Calculated properties

## wurtzite aluminum antimonide
SCAN results
remark: doubtful: it includes the strain energy of another functional's geometry
ΔEf: -0.20 eV per atom
measured: AlSb (zincblende, F-43m): formation enthalpy = -50.2 kJ/mol (300 K)

## Sc2InGa2N5 (#44)
DFT (PBEsol) results
mass density: 6.372 g/cm^3
average nearest-neighbor distance: 2.155 Å
length of lattice vector a: 3.121 Å
b-axis length: 4.477 Å
lattice constant c: 15.45 Å
average distance d_avg from Ga to the 6 nearest atoms: 2.170 Å

## β-Si3N4 (P63/m), (0001) surface, 7.3 Å film
DFT (PBEsol) results
IP: 5.82 eV

## HfTiSi4 (#6)
r2SCAN meta-GGA results
density of electronic states g(E) within roughly 0.4 eV on either side of the Fermi level: 0.256 states/eV per atom

## V2AlO4 (#74), Ti(V) (6-fold site), 1/8 substitution
r2SCAN meta-GGA results
density of electronic states g(E) within roughly 0.4 eV on either side of the Fermi level: 0.249 states/eV per atom
degree of spin polarisation around EF: 98.68 %
net magnetic moment of the simulation cell (spin only): 19 μB
maximum spin magnetic moment on a single atom: 2.399 μB

## Ga3Al2PAs4 (Cm), neutral O interstitial, 30-atom cell, from the pure elements
MACE-MPA-0 (machine-learned potential) results
energy of formation: -2.35 eV

## In2Ga4P2SbAs3 (#1)
r2SCAN meta-GGA results
mass density: 5.158 g/cm^3
average nearest-neighbor distance: 2.440 Å
length of lattice vector a: 7.102 Å
b-axis length: 7.115 Å
lattice constant c: 7.140 Å
average distance d_avg from As to the 4 nearest atoms: 2.519 Å

## SiGe (#160), Mn(Si) (next to 1 Ge and 3 Si), 12.5% Mn doping, in-plane biaxial strain of +2.4%, (0001) orientation (pseudocubic {111})
DFT (PBEsol) results
net magnetic moment of the simulation cell (spin only): 2.937 μB
maximum spin magnetic moment on a single atom: 2.938 μB

## In2PBi (#160), (11-20) surface plane, 6.6-Å-thick slab
PET-MAD-S 1.6 (machine-learned potential) results
surface energy σ: 0.43 J/m²

## ThCd2 (#191), (11-20) surface plane, 12.6-Å-thick slab
r2SCAN meta-GGA results
workfunction: 3.94 eV

## CsCl-type cesium bromide (#221), (110) surface plane, 18.0-Å-thick slab
DFT (PBEsol) results
average nearest-neighbor distance: 3.648 Å
slab thickness between the outermost nuclei: 14.96 Å
shortest interatomic distance d_min: 3.623 Å

## rock-salt YS (Fm-3m), neutral Y vacancy, 32-atom cell, Y-rich
PET-OMat-S (machine-learned potential) results
energy of formation: 1.13 eV

## Mg3Zn2O5 (#12)
DFT (PBEsol) results
VRH shear modulus G: 96.45 GPa
isotropic Young's modulus in the Voigt–Reuss–Hill (VRH) scheme: 242.9 GPa
ν_VRH: 0.259
polycrystalline longitudinal elastic wave velocity vl: 7.734 km s⁻¹
transverse elastic wave velocity in the polycrystal: 4.409 km s⁻¹

## hexagonal diamond Si (P63/mmc), (10-11) surface, 10.3 Å film, hydrogen-capped
HSE06@PBE results
CBM depth below vacuum: 3.46 eV

## GeSi9 (R3m), As substituting for Si (site 4 of 9), 1 in 27
r2SCAN meta-GGA results
remark: doubtful: it includes the strain energy of another functional's geometry
substitutional energy: 0.58 eV

## Mn2Sb (dimanganese antimonide) (#129)
DFT-LDA results
remark: not the ground state
density of electronic states g(E) within roughly 0.2 eV on either side of the Fermi level: 1.234 states/eV per atom
degree of spin polarisation around EF: 6.97 %
maximum spin magnetic moment on a single atom: 2.830 μB
measured: ordered moment = 2.1 μB (for Mn, site I, neutron diffraction)

## Sc4InN5 (#12)
DFT (PBEsol) results
calculated largest eigenvalue gap in the neighborhood of the Fermi level: 0.707 eV
calculated HOMO-LUMO gap: 0.707 eV

## Ni2P2As3F3 (#8), atomically thin sheet, number of layers: 1
rev-vdW-DF2 results
ΔEf: -0.64 eV per atom

## 2H-WSSe, atomically thin sheet, number of layers: 1
DFT (PBE) results
remark: doubtful
IP: 5.76 eV

## Al4PBi2Sb (#156), (11-20) surface plane, 10.8-Å-thick slab
DFT (PBE) results
surface energy σ: 0.29 J/m²

## CaSiTe3 (#160), atomically thin sheet, number of layers: 1
rev-vdW-DF2 results
density of electronic states g(E) within roughly 0.2 eV on either side of the Fermi level: 0.666 states/eV per atom

## WMoO6 (Pmc21), sheet, 3 layers
HSE06@PBE results
remark: doubtful
IP: 9.88 eV

## Nb2MoCo9 (#160)
DFT (PBEsol) results
calculated Eg: 0.00 eV

## CoFe, (010) surface slab, approx. thickness: 12 Å, orientation: {110} (parent cubic basis), substitution: Mn for outermost Fe
DFT-LDA results
density of electronic states g(E) within roughly 0.2 eV on either side of the Fermi level: 1.210 states/eV per atom
degree of spin polarisation around EF: -35.24 %
maximum spin magnetic moment on a single atom: 3.024 μB